DFT results

r2SCAN+rVV10 run on monoclinic SeSiTe (C2/m) finished: electronic DOS at the Fermi energy = 0.35 per eV per atom